amorphous InGaZnO4 of low density (5.53 g/cm³), O atom (bonded to 2 In and 1 Zn at 1.96 to 2.07 Å), defect-free, quenched sample 7 by r²SCAN with semicore states (remark: such values missed their lab check; a learned potential made the glass) => ¹⁷O quadrupolar coupling constant C_Q -3.44 MHz